{"formula": "BaBiF6", "sg": "P42/mcm", "xc": "r2SCAN shifted to the HSE06 gap", "refractive index at 589 nm (across c)": 1.21, "refractive index at 589 nm (along c)": 1.61}
{"formula": "Cs2NiI4", "sg": "P4/mmm", "xc": "HSE06 hybrid DFT", "calculated least direct gap [eV]": 2.12, "calculated band gap with spin-orbit coupling [eV]": 2.06}